Computed values

Calculations on one Cl atom replacing one O atom in amorphous In-Ga-Zn oxide (In:Ga:Zn atomic ratio 2:3:1) (O site, d(Ga–O) = 1.84, 1.85 Å and d(In–O) = 2.16 Å in the defect-free cell) with DD-PBE0 (remark: a learned potential made the glass; not checked against measurements; one site in one model) yield a Fermi level, counted upwards from the conduction band minimum, at which the ion takes two electrons and parts into a neutral O vacancy and a distant ion (charge +1) of -0.46 eV.
Calculations on an ordered monolayer of the thiol C11H24OS (R-SH → RS* + H*, R = 11-hydroxyundecyl, H* on a surface anion) on bare AlN(101̄0) surface (4.32 molecules/nm², 2 per cell) with optB88-vdW on rev-vdW-DF2 geometries (remark: this kind of calculation missed its lab check; such changes were mostly too negative) yield a change in work function on coating (the step in the vacuum level, with no band bending) of -0.36 eV.
With HSE, we obtain for interstitial oxygen near the interface between GeO₂ and Ge(001) (at a depth of 5.2 Å in amorphous GeO₂ from interface 1, bonded to 1 Ge + 1 O for q = 0 and to 2 Ge for q = -2) (remark: one site in one model) a net spin moment (charge state 0) of 0.00 μB, a length of the O atom's shortest bond, to O (charge state 0) of 1.435 Å and an intrinsic atomic orbital (IAO) charge of the O atom (charge state 0) of -0.41 e.
With HSE06//r2SCAN+rVV10, we obtain for HCl-adsorbed α-quartz SiO₂(0001) (2.8 molecules/nm², initially bare with Si–O–Si termination) (1.44 nm² supercell) (remark: a rebuilt layer, which a real surface needn't reach) a lowest unoccupied level of the slab's upper half (relative to vacuum) of -1.79 eV.
Calculations on the Rh_Mg defect in B1 magnesium oxide (charge +2, spin 1/2, about D4h symmetry) with HSE yield a net spin on all the Mg atoms of 0.01 electrons, a net spin on all the O atoms of 0.27 electrons and a net spin on all the Rh atoms of 0.73 electrons.
Calculations on an In atom (bonded to 6 O; 3.80 Å from the defect) at an O vacancy with one H 2.3 Å away (charge -1; as H on metal; the missing O was bonded to 1 In and 2 Ga; the metals nearest to the vacant site are Ga at 1.7 Å, In at 1.7 Å, Ga at 2.2 Å, Zn at 3.2 Å and In at 3.2 Å) in amorphous In-Ga-Zn-O (In:Ga:Zn = 2:1:1) with LAK on r2SCAN geometries (remark: such values missed their lab check, which had only other elements; a learned potential made the glass; it may ionize in a larger cell; metals trap two of the electrons, and in HSE06 such forms are almost never as stable as charge +1) yield a quadrupole coupling C_Q of ¹¹⁵In of -101 MHz.
Calculations on a Zn atom (bonded to 4 O at 1.90 to 2.04 Å) (the higher in coupling of 2 such) in amorphous gallium zinc oxide with an atomic Ga:Zn ratio of 1:1 (defect-free quenched configuration #8) with HSE06 on r2SCAN geometries (remark: such values missed their lab check; a learned potential made the glass; the sign means little, as η is near 1) yield a quadrupole coupling C_Q of ⁶⁷Zn of -21.4 MHz.
Calculations on an O atom (bonded to 1 In and 2 Ga; 2.73 Å from the defect) at an O vacancy (charge +2; the missing O was bonded to 2 In and 2 Ga; nearest metals Ga at 2.3 Å, Ga at 2.3 Å, In at 2.4 Å, In at 2.4 Å and In at 3.6 Å) in amorphous In-Ga oxide (In:Ga = 2:1) with r²SCAN (remark: not checked against measurements; a learned potential made the glass; without the cell's charged background, about 0.2 eV higher per unit of positive charge; with the core hole its sign may differ) yield an initial-state O 1s binding-energy shift (relative to its element's mean in the defect-free film) of 0.40 eV and an initial-state O 1s binding-energy shift (relative to the same atom without the defect) of 0.14 eV.
Calculations on an O vacancy with added H near the interface of SiO₂ on Si₀.₇₅Ge₀.₂₅(001) strained to Si (z = 0.4 Å into amorphous SiO₂, with z = 0 at interface 1) with HISS (remark: one site in one model; shallow levels aren't counted; its depth differs with its charge) yield a stable charge with the Fermi level at the VBM of Si0.75Ge0.25 of 1 e and a stable charge with the Fermi level at the CBM of Si0.75Ge0.25 of 0.00 e.
With r2SCAN ΔSCF on r2SCAN+rVV10 geometries, we obtain for a C atom (bonded to H, 2 C and Mo, and to Ru of the surface; C-C 1.47 Å, C-Mo 2.41 Å, C-surface Ru 2.25 Å) of intact adsorbed Mo(C6H6)2 on clean Ru(0001) (adsorbate coverage of 0.99 per nm²) (remark: its lab check passed, but had no case like this; partly dissociated, with a bond stretched by over 18%; at best metastable, as a reacted form is lower) a core-level C 1s binding energy (from the Fermi level, calibrated to one measured line) of 284.31 eV.
Calculations on the etch step (*N)HfF3 + HCl(g) → *NH + HfClF3(g) (HCl breaking the last Hf-N back bond; once the site has reacted with 2 HF; Hf in place of the reacting Si atom; the site also has a dative bond to *NH2) on β-Si₃N₄(0001) surface with 6.0 NH₂ and 6.0 NH groups per nm² (1.50 nm² supercell) with rev-vdW-DF2//r2SCAN+rVV10 (remark: r2SCAN+rVV10 missed its lab check on barriers; a higher saddle may lie on the way) yield an activation barrier (from the adsorbed state) of 1.67 eV, a transition-state energy (relative to the separated reactants) of 0.68 eV, a reverse barrier (from the adsorbed products) of 2.06 eV and an overall barrier (largest rise from any state to a later one, desorption included) of 1.84 eV.
With rev-vdW-DF2, we obtain for the transition state for diffusion of N into the Al/Rh-terminated RhAl(110) surface (1.3 N atoms/nm², between its most stable site on the surface and that up to 2.15 Å deep) a largest displacement of a host atom of 0.65 Å and a strain energy of the host lattice of 1.26 eV.
With RPBE on rescaled r2SCAN geometries, we obtain for an unsupported (0001) film with a thickness of 0.39 nm, made of Al₃Ir [P6₃/mmc, hexagonal] (3 atomic layers thick, Al outermost and Al/Ir second on each side, 1.32 Å apart before relaxation, current in the [11̄00] direction at 300 K) (remark: not checked against measurements; very sensitive to the Fermi level; run without spin, though it may be magnetic) a ballistic conductance per width of 3.51 G₀/nm, a ballistic conductance per cross-sectional area of 0.694 ×10¹⁵ S/m², a ratio to the bulk's ballistic conductance per area of 2.72 and a ratio to the bulk's conductivity (at the same constant relaxation time) of 1.35.
Calculations on SiH₃SiHSiH₃ adsorbed at Ni/Si-terminated NiSi(111) with 1.9 nm⁻² of pre-adsorbed dmap (1.54 nm² cell, dmap: 1-dimethylamino-2-propoxide) with r2SCAN+rVV10//rev-vdW-DF2 (remark: the same calculation in rev-vdW-DF2 missed its lab check on clean surfaces; the layer has a lower arrangement that the search missed) yield a formation energy (against SiH4(g) and H2(g)) of -0.95 eV.
Calculations on Si on B's site next to a vacancy of N in BN [F-43m] (charge -1, spin 1/2, about C1 symmetry, nucleus: B with 3 N at 1.54 to 1.61 Å and 1 Si at 2.02 Å, 2.7 Å from the atom with the most spin) with r2SCAN on HSE06 geometries (remark: in a test radical the isotropic part was over 25% off the all-electron value) yield an isotropic ¹¹B hyperfine coupling a of 56.4 MHz and an axial ¹¹B hyperfine coupling b (A∥ = a + 2b) of 7.75 MHz.
Calculations on an O atom (bonded to 2 Ga and 1 Zn; 3.54 Å from the defect) at an O vacancy holding one H (charge +1; as H on metal; the missing O was bonded to 2 In and 2 Zn; nearest metals Zn at 2.0 Å, In at 2.1 Å, In at 2.4 Å, Zn at 2.5 Å and Zn at 3.5 Å) in amorphous In-Ga-Zn oxide (In:Ga:Zn = 2:1:3) with r²SCAN (remark: not checked against measurements; a learned potential made the glass; without the cell's charged background, about 0.2 eV higher per unit of positive charge; with the core hole its sign may differ) yield an initial-state O 1s binding-energy shift (relative to its element's mean in the defect-free film) of -0.22 eV and an initial-state O 1s binding-energy shift (relative to the same atom without the defect) of 0.03 eV.
With HSE, we obtain for In replacing As near the interface of HfO₂ on In-terminated InAs(001) (interface 1 (HfO₂ on the upper cation-terminated (001) face of InAs), 8.2 Å into InAs, bonded to 4 In) (remark: one site in one model; its depth differs with its charge) a net spin moment (charge state +4) of 0.00 μB, a length of the In atom's shortest bond, to As (charge state +4) of 2.883 Å and an intrinsic atomic orbital (IAO) charge of the In atom (charge state +4) of 0.22 e.
With r2SCAN+rVV10, we obtain for a surface O atom (bonded to H and Si, and to Ta of the adsorbate; donating an H bond to O; 0.1 Å below the adsorbate-free surface's top heavy atom) beside intact adsorbed TaF5 on Si(100)-(2×1):H,OH with one of each on every dimer and all OH along the same edge of the row (adsorbate coverage of 0.85 per nm²) (remark: the surface is metastable, as it has a lower form) a bond length O-H of 0.99 Å, a bond length O-Si of 1.74 Å, a bond length O-Ta (to the adsorbate) of 2.16 Å and a hydrogen-bond length from H to its acceptor (donated to O) of 1.83 Å.
With GGA-PBEsol, we obtain for the band of the antisymmetric deformation of CH3 bonded to Si (mixed with the antisymmetric deformation of CH3 bonded to N; 4 modes per cell) at the reacting site before the step O-H* + O-SiMe2(NMe2)* → (O)2SiMe2* + HNMe2 (earlier: SiMe2(NMe2)2 binds at O-H and loses NMe2 as HNMe2) on hydroxylated α-Al₂O₃(0001) surface with 15.3 bridging OH groups per nm² (1.4 nm² surface cell) (remark: such values missed their lab check in r2SCAN+rVV10) a harmonic wavenumber (intensity-weighted mean) of 1402 cm-1.
With HSE, we obtain for F on O's site next to Sc on Hf's site in HfZrO4 [Pc] (polar orthorhombic phase, Hf and Zr in alternate (001) planes, charge -1, spin 1/2, on the O site with 2 Hf and 1 Zr at a mean 2.11 Å, about C1 symmetry, nucleus: Sc with 6 O at 2.11 to 2.34 Å and 1 F at 2.13 Å, part of the defect, 3.97 Å from the atom with the most spin) (remark: transition-metal guests' couplings missed their lab check) an isotropic ⁴⁵Sc hyperfine coupling a of 0.62 MHz and an axial ⁴⁵Sc hyperfine coupling b (A∥ = a + 2b) of 0.27 MHz.
Calculations on the Feᵢ defect in m-zirconia (+3 charge state with 3 unpaired e⁻) with r²SCAN yield a distance from Fe to O (the 2 nearest O) of 1.81 Å, a stretching force constant between Fe and O (the 2 nearest O) of 13.4 eV/Å², a distance from Fe to O (the 3rd to 4th nearest O) of 1.85 Å, a stretching force constant between Fe and O (the 3rd to 4th nearest O) of 11.6 eV/Å², a distance from Fe to Zr (the 2 nearest Zr) of 2.59 Å and a stretching force constant between Fe and Zr (the 2 nearest Zr) of 8.0 eV/Å².
With r²SCAN, we obtain for interstitial W in rhombohedral LaAlO3 [R-3c] (remark: this charge state isn't settled) a distance from the W atom to its nearest neighbour, O (charge +1) of 2.05 Å and a distance from the W atom to its nearest neighbour, O (charge 0) of 2.06 Å.
Calculations on a Hf atom (bonded to 6 O at 1.98 to 2.37 Å; 5.6 Å from the defect's centre; 1.3 Å into the amorphous HfO2 from the interface) at an O vacancy with added H (charge +3; 4.2 Å into the amorphous InGa3Zn2O8 from the interface) in a stack of amorphous HfO2 on amorphous InGa3Zn2O8 with HSE06 ΔSCF (remark: atoms' shifts narrowly missed their lab check; one small model of the interface; includes a wider rearrangement of the stack; atoms move off their sites; the passivant doesn't stay bonded at the defect; the frozen core made Hf's shifts 21% too large in test molecules) yield a core-level Hf 4f binding-energy shift (relative to the same atom without the defect) of 0.45 eV.
With r²SCAN, we obtain for an O atom (bonded to 3 In; 2.53 Å from the defect) at interstitial H (charge -1; as a hydroxyl; nearest metals In at 2.5 Å, In at 2.6 Å, In at 2.6 Å, In at 2.8 Å and In at 2.9 Å) in amorphous indium zinc oxide with an atomic In:Zn ratio of 5:1 (remark: such values missed their lab check; a learned potential made the glass; it may ionize in a larger cell; metals trap two of the electrons, and in HSE06 such forms are almost never as stable as charge +1) a quadrupole coupling C_Q of ¹⁷O of 4.43 MHz and a field-gradient asymmetry η of 0.33.
With HSE, we obtain for the V_Mo–H_ad complex (V = vanadium) in free-standing ML 2H-MoS₂ (remark: a charge is only barely stable; such values missed their lab check) a transition level above valence band (0/-1) of 2.12 eV, a transition level below conduction band (0/-1) of 0.10 eV and a transition level relative to the vacuum level (0/-1) of -4.26 eV.
Calculations on the reaction ZrCpCl2* + AlH3Cl* → ZrHCpCl2* + AlH2Cl* on Al-terminated D023-ZrAl3(110) with harmonic transition-state theory on r2SCAN+rVV10//rev-vdW-DF2 (remark: the same calculation in rev-vdW-DF2 missed its lab check on barriers) yield a log10 of the forward rate constant in s⁻¹ (200 °C, per site at unit coverages) of 2.0, a log10 of the forward rate constant in s⁻¹ (300 °C, per site at unit coverages) of 4.0, a log10 of the forward rate constant in s⁻¹ (400 °C, per site at unit coverages) of 5.4 and a log10 of the backward rate constant in s⁻¹ (300 °C, per site at unit coverages) of -0.5.
Calculations on the reaction Ti(N(CH3)2)2Cl* → Ti(N(CH3)2)2* + Cl* on Si/Ti-terminated Ti5Si3(0001) with harmonic transition-state theory on RPBE//rev-vdW-DF2 (remark: the program warned about an electronic state) yield a log10 of the forward rate constant in s⁻¹ (200 °C) of 7.5, a log10 of the forward rate constant in s⁻¹ (300 °C) of 8.4, a log10 of the forward rate constant in s⁻¹ (400 °C) of 9.0 and a log10 of the backward rate constant in s⁻¹ (300 °C, per site at unit coverages) of 6.6.
With LDA on r2SCAN+rVV10 geometries, we obtain for a shorted capacitor of polar (Pca21) Hf0.5Zr0.5O2 (001) between Ti-ended TiN(111) electrodes (8 cation planes thick, ordered alloy, rock-salt TiN strained to fit the film, abrupt single-domain model, polarization counted from cubic fluorite, with 1/2 O added and 1/2 H added for each outermost cation at its top interface, polarized toward the top interface) (remark: not checked against measurements; the reference film became distorted at an interface; includes any change in the interface's reconstruction) an energy change from the stoichiometric interface (relative to O2 and H2 at 0 K, uncorrected) of -6.43 eV per OH added.
Calculations on an O atom (of a hydroxyl; neighbours Ga at 1.87 Å (which has 4 O), Zn at 2.06 Å (4 O), Ga at 2.32 Å (6 O); H at 0.979 Å; 0.98 Å from the defect) at an O vacancy holding two H (charge +2; as one H on metal and a hydroxyl; the missing O was bonded to 2 Ga and 1 Zn; nearest metals Ga at 1.7 Å, Zn at 2.0 Å, Ga at 2.5 Å, Zn at 2.9 Å and Ga at 3.1 Å) in amorphous Ga-Zn oxide (Ga:Zn = 2:1) with LAK ΔSCF on r2SCAN geometries (remark: a learned potential made the glass; includes a lasting rearrangement of the glass; without the cell's charged background, about 0.2 eV higher per unit of positive charge) yield a core-level O 1s binding-energy shift (relative to its element's mean in the defect-free film) of 1.82 eV.
With HSE06+D3(BJ), we obtain for a near-interface hydrogen interstitial in a-HfO₂/ML-WSe₂ (0.4 Å into the monolayer WSe2 from interface 2, bonded to 1 O at charge +1, bonded to 1 Hf at charge -1, Fermi level at the VBM of monolayer WSe2, against H2 molecules) (remark: one site in one model; not checked against measurements) a formation energy (charge 0) of 1.87 eV and a formation energy (charge -1) of 2.61 eV.
With HSE, we obtain for the carbon interstitial (C_i) in the vicinity of the Si(001)–SiO₂ interface (structural model 2) (interface 1, 1.3 Å deep in Si, 3 bonded Si neighbours when charged +1, 3 when charged -2) (remark: one site in one model; one charge is only metastable; its rebonding leaves an atom further out short of a bond; this method missed its lab check) a transition level above valence band of Si (-1/-2) of 1.46 eV, a transition level below conduction band of Si (-1/-2) of -0.33 eV, a transition level above valence band of amorphous SiO2 (-1/-2) of 5.22 eV and a transition level below conduction band of amorphous SiO2 (-1/-2) of 2.25 eV.
With GGA-PBEsol, we obtain for nickel monoaluminide (NiAl) [Pm3̄m, cubic] (uniaxial strain εzz, z ⊥ (110), εxx = εyy = εxy = 0) a true tensile stress (at 1.2% tensile strain) of 3.61 GPa, a true tensile stress (at 3% tensile strain) of 8.45 GPa, a true tensile stress (at 6% tensile strain) of 15.2 GPa and a true tensile stress (at 9% tensile strain) of 20.4 GPa.